First-principles data

DFT-r2SCAN predicts that a Ga atom (bonded to 5 O; 2.98 Å from the defect) at an O vacancy (charge +2; the missing O was bonded to 3 Ga; nearest metals Ga at 2.0 Å, Ga at 2.0 Å, Ga at 2.3 Å, Ga at 2.8 Å and Ga at 3.0 Å) in amorphous In-Ga oxide (In:Ga = 1:5) (remark: not checked against measurements; a learned potential made the glass; without the cell's charged background, about 0.2 eV higher per unit of positive charge; with the core hole its sign may differ) has an initial-state Ga 1s binding-energy shift (relative to its element's mean in the defect-free film) of -0.13 eV and an initial-state Ga 1s binding-energy shift (relative to the same atom without the defect) of 0.36 eV.
PBEsol on rescaled r2SCAN geometries predicts that cleavage on the (001) plane of Bi2O2Se in I4/mmm (anti-ThCr2Si2-type structure, cut between atomic planes 1.81 Å apart, with Se outermost on one side and Bi on the other) (remark: not checked against measurements) has a peak traction (in rigid separation, estimated at r2SCAN's peak opening) of 14.4 GPa.
DFT-r2SCAN predicts that substitutional potassium on the nickel site (K<sub>Ni</sub>) in nickel monoaluminide in Pm-3m, No. 221 (remark: not checked against measurements; may not be converged with the cell's size) has a solution energy (against bulk K and bulk Ni) of 7.05 eV.
DFT-r2SCAN gives a Ga atom (bonded to 4 O; 3.09 Å from the defect) at an O vacancy with one H 2.1 Å away (charge -1; as H on metal; the missing O was bonded to 1 In, 1 Ga and 1 Zn; the metals nearest to the vacant site are Zn at 1.5 Å, Ga at 1.6 Å, In at 2.4 Å, Ga at 3.1 Å and Zn at 3.3 Å) in amorphous In-Ga-Zn-O (In:Ga:Zn = 1:3:2) (remark: such values missed their lab check; a learned potential made the glass; the structure isn't a minimum in HSE06; metals trap two of the electrons, and in HSE06 such forms are almost never as stable as charge +1) a quadrupole coupling C_Q of ⁷¹Ga of 15.8 MHz and a field-gradient asymmetry η of 0.61.
HSE06 on r2SCAN+rVV10 geometries gives tetragonal (P42/nmc) ZrO2 with Ca on 6.25% of the cation sites and compensating vacancies on 3.12% of the O sites (clamped to the polar phase's (111) plane at 0% biaxial strain, in its own lowest orientation, one quasi-random Zr30Ca2O62 cell) (remark: the same calculation in r2SCAN+rVV10 missed its lab check; the polar phase is strongly distorted) an energy relative to the polar Pca21 film of -11.4 meV per formula unit.
rev-vdW-DF2//r2SCAN+rVV10 predicts that the etch step (*O)3Si(NH2) + HF(g) + H2O(g) → (*O)2SiF(NH2) + *OH + H2O(g) (HF breaking the Si-O back bond, with H2O as the proton's relay) on α-cristobalite SiO<sub>2</sub>(101) surface with 4.9 single silanols/nm² (1.63 nm² surface cell) (remark: r2SCAN+rVV10 missed its lab check on barriers; a better way to the gas may need less; a proton is already shared or passed in the adsorbed state; other bonds change too) has an overall barrier (largest rise from any state to a later one, desorption included) of 1.87 eV.
DD-r2SCAN gives the calcium-tantalum pair (Ca<sub>Hf</sub>–Ta<sub>Hf</sub>) in m-hafnium dioxide (most stable configuration of each charge state) (remark: not checked against measurements) a relaxation volume (charge -1, Fermi level at the valence band top) of 4.5 Å³, a relaxation volume (charge -1, Fermi level at the conduction band bottom) of 3.2 Å³, a slope of the formation energy with tensile biaxial strain in the (001) plane (charge -1, Fermi level at the valence band top) of -111 meV/% and a slope of the formation energy with tensile strain under uniaxial stress along [100] (charge -1, Fermi level at the valence band top) of -74 meV/%.
DFT-r2SCAN gives Zr on Al's site next to interstitial N in wurtzite AlN in P63mc (charge -2) a Bader charge of N (one atom 1.1 Å from the defect's centre) of -2.24 e, a Bader charge of N (mean over 2 atoms 1.9 Å from the defect's centre) of -2.16 e, a Bader charge of Al (mean over 2 atoms 2.2 Å from the defect's centre) of 2.41 e, a Bader charge of Al (mean over 2 atoms 2.3 Å from the defect's centre) of 2.42 e, a Bader charge of N (one atom 2.6 Å from the defect's centre) of -2.37 e and a Bader charge of N (mean over 2 atoms 2.9 Å from the defect's centre) of -2.25 e.
ωB97X-D3(BJ) gives the gas-phase proton-transfer reaction SiF<sub>4</sub> + CH<sub>3</sub>SH → SiF<sub>3</sub>SCH<sub>3</sub> + HF a Si-F distance (reacting bond in the first reactant) of 1.57 Å, a Si-F Mayer bond order (reacting bond in the first reactant) of 1.20, a Hirshfeld charge on the Si in the first reactant of 0.69 e, a H-S distance (reacting bond in the second reactant) of 1.34 Å and a H-S Mayer bond order (reacting bond in the second reactant) of 0.98.
rev-vdW-DF2 gives an ordered monolayer of the phosphonic acid C11H23O3P (R-PO(OH)2 → RPO3H* + ½ H2, R = undec-10-enyl) on bare Ir(111) (4.49 molecules per nm², 2 per cell) (remark: not checked against measurements) a work function of the uncoated surface of 5.78 eV.
r2SCAN+rVV10 gives a 4-atom Zn cluster on TiN(111), with a full layer of NH in the places of the next N (lowest flat-lying form) (remark: an idealized termination) a shortest Zn-Zn distance within the cluster of 2.60 Å, a shortest distance to a surface H atom of 2.50 Å, a net Bader charge on the cluster of 0.06 e, a net Hirshfeld spin moment on the cluster of 0.0 μB and an adhesion energy against the free cluster frozen in this shape (positive if bound) of 0.99 eV.
HISS gives the gallium-vacancy pair (Ga<sub>Si</sub>–V<sub>Si</sub>) in 4H-carborundum in P6<sub>3</sub>mc, No. 186 (h-site Si next to h-site Si, N↑ − N↓ equivalent to 1 μB with defect charge 0 and 2 μB with defect charge -1, not the ground-state form but a metastable one at charge -1) (remark: the same atoms are lower as another defect; may be a broken-symmetry spin state; the spin is unsure; the pair isn't bound at some charges) a mass-weighted displacement ΔQ between the charge states (0/-1) of 0.98 amu^½ Å and a largest displacement of an atom between the charge states (0/-1) of 0.17 Å.
HSE06 ΔSCF on r2SCAN geometries gives the phosphorus-phosphorus pair (P<sub>In</sub>–P<sub>In</sub>) in zinc blende indium monophosphide in F-43m, No. 216 (charge 0, atom: In with 4 P at 2.54 to 2.64 Å, 3.9 Å from the defect) (remark: such values missed their lab check, which had only other elements; one k-point can split like atoms by about 0.3 eV) a core-level In 3d binding-energy shift (relative to the perfect crystal) of 0.23 eV.
DFT-r2SCAN predicts that a Zn atom (bonded to 4 O; 3.93 Å from the defect) at interstitial H (charge +1; as a hydroxyl; nearest metals Ga at 2.3 Å, Zn at 2.5 Å, Ga at 2.7 Å, In at 2.7 Å and Ga at 3.0 Å) in amorphous In-Ga-Zn-O (In:Ga:Zn = 3:2:1) (remark: not checked against measurements; a learned potential made the glass; without the cell's charged background, about 0.2 eV higher per unit of positive charge; with the core hole its sign may differ) has an initial-state Zn 1s binding-energy shift (relative to its element's mean in the defect-free film) of 0.34 eV and an initial-state Zn 1s binding-energy shift (relative to the same atom without the defect) of 0.12 eV.
DFT-HSE06 predicts that the aluminum-fluorine pair (Al<sub>Zr</sub>–F<sub>O</sub>) in hafnium zirconate in Pc, No. 7 (atomically ordered alloy, global-minimum geometry for each charge state q) (remark: not checked against measurements) has a transition level above valence band (0/-1) of 5.41 eV, a pressure coefficient of the transition level's height above the valence band (0/-1) of 12 meV/GPa and a pressure coefficient of the transition level's depth below the conduction band (0/-1) of -1 meV/GPa.
CCSD(T)//ωB97X-D3(BJ) predicts that the homogeneous gas reaction NbCl<sub>5</sub> + SiHCl → Nb(SiHCl<sub>2</sub>)Cl<sub>4</sub> (bond insertion) (remark: the same calculation in ωB97M-V missed its lab check on transition metals' reaction enthalpies; an atom bridges the metal and another atom in the product) has a reaction enthalpy at 298 K of -189.9 kJ/mol.
transition-state theory with Eckart tunneling on ωB97M-V//ωB97X-D3(BJ) gives gas-phase oxidative addition of SiH<sub>4</sub> at Ir(hfac)(CO)<sub>2</sub> to form IrH(SiH<sub>3</sub>)(hfac)(CO)<sub>2</sub> (hfac: hexafluoroacetylacetonate) (remark: this method missed its lab check on rates; may be far slower at low pressure) a log10 of the reaction probability per collision (100 °C, high-pressure limit) of -11.2, a log10 of the reaction probability per collision (200 °C, high-pressure limit) of -9.7, a log10 of the reaction probability per collision (300 °C, high-pressure limit) of -8.7 and a log10 of the reaction probability per collision (400 °C, high-pressure limit) of -7.9.
DFT-HSE06 gives the aluminum-tellurium pair (Al<sub>Si</sub>–Te<sub>Si</sub>) in diamond cubic elemental silicon (charge 0, spin 1/2, about C3v symmetry, nucleus: Si with 4 Si at 2.36 Å, 4.26 Å from the atom with the most spin, mean of 3 alike) (remark: the cell is far too small for this state) a net spin on the atom (in its Voronoi cell) of 0.003 electrons and a net s spin on the atom (in its PAW sphere) of 0.001 electrons.
r2SCAN+rVV10 gives an Al atom (in C2H6AlO; bonded to O and C, and to 2 O of the surface) of the adsorbed product of the step O-AlEt2* + H2O → O-AlEt(OH)* + C2H6 (earlier: AlEt3 monomer binds at O-H and loses Et as C2H6) on hydroxylated hexagonal La<sub>2</sub>O<sub>3</sub>(0001) (10.0 OH/nm²) (at a coverage of 0.83/nm²) (remark: one of several forms of this termination; the surface is metastable, as it has a lower form; the product may have lower forms) a bond length Al-O of 1.79 Å, a bond length Al-C of 1.98 Å, a shortest bond length Al-O (to the surface) of 1.75 Å, a longest bond length Al-O (to the surface) of 1.79 Å and a height above the adsorbate-free surface's top heavy atom of 0.8 Å.
HSE06 on r2SCAN geometries predicts that a Ga atom (with a share of the trapped electrons; neighbours O at 1.88, 1.91 and 1.92 Å; nearest metal In at 2.65 Å; 3.42 Å from the defect) at interstitial H (charge -1; as a hydroxyl; nearest metals In at 2.4 Å, Ga at 2.4 Å, In at 2.6 Å, In at 2.6 Å and In at 3.1 Å) in amorphous In-Ga-O with In:Ga = 2:1 (remark: such values missed their lab check; a learned potential made the glass; metals trap two of the electrons, and in HSE06 such forms are almost never as stable as charge +1; includes a lasting rearrangement of the glass) has a quadrupole coupling C_Q of ⁷¹Ga of -18.2 MHz and a field-gradient asymmetry η of 0.13.
DD-PBE0 predicts that F-doped amorphous Ga-Zn-O (one F_O, Ga:Zn = 2:1) (on a threefold O site with Ga (1.82, 1.95 Å) and Zn (1.98 Å) neighbors in the defect-free host, Fermi energy at the conduction band edge, with respect to ½F<sub>2</sub> and ½O<sub>2</sub>) (remark: a learned potential made the glass; not checked against measurements; one site in one model; includes a lasting rearrangement of the glass) has a formation energy (charge -1) of -0.37 eV.
ωB97M-V/SMD//B3LYP-D4 predicts that the aqueous cleavage of the Si-H bond of Si(GeH3)3-H (a cluster model of SiGe) by HF with H3O⁺ (3 further explicit waters, etchant at 1 mol/L, its parts already together, direct path with no adduct) (remark: this method missed its lab check) has an electronic energy of the reactant complex relative to the separated reactants of -25.5 kJ/mol, an electronic energy of the transition state relative to the separated reactants (Si-F forms, Si-H breaks and 3 H transfers) of 52.8 kJ/mol and an electronic energy of the product complex relative to the separated reactants of -68.7 kJ/mol.
DFT-r2SCAN gives an unsaturated bond on a Si atom bonded to three C atoms, close to the interface of SiO<sub>2</sub> on the polar faces of 4H-SiC, model 3 (0.6 Å into the 4H-SiC from interface 1, the Si face, (0001), of 4H-SiC against SiO2, total charge 0, reaction: Si• + NH3 → Si-NH2 + H) (remark: one path at one site in one model; the bonds that change differ from those named; the released atom ends up bonded, not free; not checked against measurements) a forward barrier of 0.65 eV, a reverse barrier of 1.68 eV and a reaction energy (final less initial state) of -1.03 eV.
RPBE on r2SCAN geometries predicts that dissolved Re in titanium(IV) carbide in Fm-3m, No. 225 (rich limits from the elemental reference phases or the onset of spontaneous vacancy formation, neglecting secondary compound phases) (remark: not checked against measurements) has an equilibrium activation energy of diffusion as an interstitial, from its most stable site (Ti-rich) of 9.12 eV and an equilibrium activation energy of diffusion as an interstitial, from its most stable site (C-rich) of 9.62 eV.